DFT results

crystal & space group & method & ordinary-ray index of refraction at a wavelength of 589 nm & RI at 589 nm (along c) \\
\hline
AgMnCl3 & R-3 & r2SCAN+U shifted to the HSE06 gap & 1.93 & 1.92 \\